Simulation summary

Task: estimate the DFT-r2SCAN result for interstitial Zn near the interface of amorphous HfO2 on amorphous InGaZn4O7 (0.5 Å into the amorphous HfO2 from interface 2, bonded to 5 O at charge +2) (remark: one site in one model; shallow levels aren't counted).
Answer: charge state stable throughout the band gap of amorphous InGaZn₄O₇ 2 e

Task: estimate the DFT-HSE06 result for near-interface W_Zn in an a-Al₂O₃/a-InGaZn₄O₇ stack (at a depth of 6.9 Å in amorphous InGaZn₄O₇ from interface 1) (remark: one site in one model; shallow levels aren't counted).
Answer: charge state stable throughout the band gap of amorphous InGaZn₄O₇ 4 e